Crystal, Space group, Case, Theory, Result
tetragonal Pt9Y2Sb, "P4/mmm, no. 123", "Bi at the Sb position (BiSb), on 1 of 4 sublattice sites", DFT (r2SCAN), density of states within about 0.4 eV of the Fermi level 0.477 states/eV per atom
monoclinic Cs2SiH2F4 (010) surface, "C2/m, no. 12", 5.9 Å thick, optB88-vdW, electron affinity 0.78 eV
rhombohedral AlTi2C, "R3m, no. 160", -, hybrid DFT (HSE06), density of states within about 0.2 eV of the Fermi level 0.249 states/eV per atom; mean Fermi velocity 5.511 10⁵ m/s
Fr2AlSb2, C2/c, "neutral Al vacancy, 30-atom cell", DFT (r2SCAN), density of states within about 0.4 eV of the Fermi level 0.526 states/eV per atom